Computed values

Task: estimate the MS0 result for the InPdPt(010) surface (space group C2/m, no. 12) (8.2 Å film).
Answer: WF 4.7 eV

Q: What does HISS give for the Hf3O(11-20) surface (space group P6322, no. 182) (8.3 Å film)?
A: The WF is 3.5 eV.